* RbTe (P-62m, #189): r2SCAN meta-GGA calculated band gap 0.78 eV
* KCuThTeS2 (Cmcm, #63): DD-r2SCANH with spin-orbit coupling calculated band gap 2.64 eV
* CeRhIn (P-62m, #189): PBEsol with the coupling to phonons Sommerfeld coefficient γ 14.94 mJ/(mol K²)
* 1H-CaAlSi: r2SCAN meta-GGA least plasma energy over polarisations 3.56 eV, share of sunlight that a flat surface absorbs 55 %, plasmonic quality −ε1/ε2 at 532 nm 0.00, reflectance at 532 nm 43 %, transmittance of daylight through a film 10 nm thick 43 %, contrast of the reflectance between polarisations at 532 nm 4 points
* La5Ge3P (P63/mcm): r2SCAN+rVV10 volume 28.9 Å³ per atom
* SrAl2Sb2O7 (R32): r2SCAN meta-GGA volume 16.1 Å³ per atom
* Sr2P2Se6 (P21/c, #14): r2SCAN with independent particles and HSE06's gap, where absorption reaches 1 per μm photon energy at which absorption reaches 1 per μm 3.38 eV
* LiIn3Bi (P4mm), compare: mixture: GGA-PBEsol volume in PBEsol 24.57 Å³ per atom, formation energy in PBEsol -0.158 eV per atom
* ScZrCd (I4mm, #107): r2SCAN meta-GGA net moment 0.00 μB per atom
* MgCd(CO3)2 (P-1, #2): r2SCAN meta-GGA bulk modulus 108 GPa
* Li15Cu8Sn6 (Fm-3m): r2SCAN meta-GGA volume 16.2 Å³ per atom
* SrAl2Te4 (I422, #97): r2SCAN+rVV10 density-of-states mass of the electrons 0.30 mₑ, electron mass in the lightest direction 0.27 mₑ, electron mass in the heaviest direction 0.33 mₑ, electrons' distance to the next band at their edge 1.61 eV, density-of-states mass of the holes 1.25 mₑ, hole mass in the lightest direction 0.41 mₑ
* KNaLuF5 (Ama2, #40): r2SCAN, of the electrons alone, at long wavelengths birefringence 0.020, refractive index 1.432
* beta-GaS (P63/mmc): r2SCAN+D4 distance from the holes' edge to the other spin's 0.00 eV
* ZrIrBe (Pnma): r2SCAN, from the optical spectrum plasma energy of the free electrons 3.70 eV
* Ca6HgSI6Cl6 (R-3, #148): r2SCAN meta-GGA calculated least direct gap 2.28 eV